Calculated properties

crystal; symmetry; system; method; remark; mean change in bond length on relaxing from the ideal cut [%]; largest distance between nuclei across the wire [Å]
tungsten carbide; P6̄m2; freestanding 1.59-nm-diameter nanowire oriented along the [0001] direction, 54 atoms per repeat, as W27C27; r2SCAN meta-GGA; magnetic here, unlike the bulk, perhaps spuriously; -1.3; 14.4